DFT results

## Rh(111) (clean surface), surface Rh atom (bonded to 9 Rh, and to N of the adsorbate; 0.1 Å above the adsorbate-free surface's top heavy atom; one of 2 alike) beside the adsorbed product of the step SiMe3(NMe2) → SiMe3* + NMe2*, θ = 1.01 nm⁻²
RPBE ΔSCF on r2SCAN+rVV10 geometries results
remark: its lab check passed, but had no case like this; the product may have lower forms
core-level Rh 3d5/2 binding energy (from the Fermi level, calibrated to one measured line): 307.12 eV
core-level Rh 3d5/2 binding-energy shift (relative to the substrate's own line): -0.10 eV